{"formula": "SrMnO2", "sg": "Pna21", "case": "(010) surface", "xc": "DFT (r2SCAN)", "surface energy [J/m²]": 0.81}
{"formula": "Mg4InPSe4", "sg": "No. 156", "xc": "r2SCAN+rVV10", "formation energy [eV per atom]": -1.22}
{"formula": "ordered W0.5Mo0.5S4", "sg": "No. 1", "xc": "derived from the RPA on formation and cohesion (on r2SCAN's orbitals)", "formation energy per S atom by the RPA [eV]": -0.64}
{"formula": "TiGe2N4", "sg": "No. 122", "xc": "DFT (r2SCAN)", "density [g/cm³]": 5.00, "energy above competing phases [meV/atom]": 142, "cohesive energy [eV/atom]": 5.05}
{"formula": "rutile-type ZrO2", "sg": "P42/mnm", "xc": "DFT (r2SCAN)", "formation energy [eV per atom]": -3.68, "experiment": "ZrO2 (phase not stated): formation enthalpy = -1097 kJ/mol (298 K)"}
{"formula": "SrOs2O6", "sg": "No. 162", "xc": "HSE06 fit to orders, Monte Carlo", "remark": "classical, and 466 K with the quantum factor", "Néel temperature by the fit to orders in HSE06 [K]": 279}
{"formula": "olivine MgCoSiO4", "xc": "r2SCAN+U", "shear modulus [GPa]": 70, "Young's modulus [GPa]": 181}
{"formula": "CuGa2VN4", "sg": "P2221", "xc": "DFT (r2SCAN)", "density [g/cm³]": 5.78, "energy above competing phases [meV/atom]": 92, "cohesive energy [eV/atom]": 4.75}
{"formula": "(001) MnRu3 surface", "sg": "No. 59", "xc": "DFT (r2SCAN)", "surface energy [J/m²]": 2.63}
{"formula": "Ag2MgI4", "sg": "No. 121", "xc": "the RPA on the volume (on r2SCAN's orbitals)", "volume by the RPA [Å³ per atom]": 36.59}
{"formula": "Mg19C3N7S2I", "sg": "P63/mmc", "xc": "DFT (r2SCAN)", "density [g/cm³]": 2.77, "cohesive energy [eV/atom]": 3.68}
{"formula": "Cs2CoFe2O6", "sg": "No. 8", "xc": "hybrid DFT (HSE06)", "net magnetic moment [μB per atom]": 0.00}
{"formula": "SrGaSn5", "sg": "Cm", "xc": "DFT (r2SCAN)", "net magnetic moment [μB per atom]": 0.00}
{"formula": "CuZnV2O6", "sg": "No. 15", "xc": "r2SCAN+U", "formation energy [eV per atom]": -1.97}
{"formula": "MnS", "sg": "P-3m1", "xc": "r2SCAN+rVV10", "density [g/cm³]": 3.61, "energy above competing phases [meV/atom]": 51, "cohesive energy [eV/atom]": 4.32, "experiment": "MnS (Fm-3m): density = 3990 kg/m³ (298 K), cohesive energy = 185 kcal/mol (six-coordinate structure)"}
{"formula": "NiFeHTeO6", "sg": "No. 7", "xc": "r2SCAN+U", "remark": "not an altermagnet", "spin polarisation of a current along its best direction [%]": 0.00, "largest altermagnetic splitting [eV]": 0.00, "mean altermagnetic splitting [eV]": 0.000}
{"formula": "NaCdP", "sg": "P4/nmm", "xc": "DFT (r2SCAN)", "calculated band gap [eV]": 0.74}
{"formula": "strontium hexafluorotitanate (SrTiF6)", "sg": "No. 13", "xc": "DFT (r2SCAN)", "density [g/cm³]": 3.70, "energy above competing phases [meV/atom]": -72, "cohesive energy [eV/atom]": 5.39}
{"formula": "Y2SbO5", "sg": "No. 2", "xc": "r2SCAN+rVV10", "volume [Å³ per atom]": 13.8}
{"formula": "Li2CuVO4", "sg": "No. 33", "xc": "r2SCAN+U", "density [g/cm³]": 3.69, "energy above competing phases [meV/atom]": 23}
{"formula": "Pb2MnSi2O7Cl", "sg": "No. 100", "xc": "hybrid DFT (HSE06)", "formation energy [eV per atom]": -2.11}
{"formula": "TaSiO4", "sg": "No. 12", "xc": "DFT (r2SCAN)", "density [g/cm³]": 5.27, "energy above competing phases [meV/atom]": 105, "cohesive energy [eV/atom]": 6.86}
{"formula": "ZnPdV2O6", "sg": "No. 1", "xc": "r2SCAN+U", "formation energy [eV per atom]": -1.86}
{"formula": "W6C5", "sg": "No. 193", "xc": "DFT (r2SCAN)", "volume [Å³ per atom]": 11.0}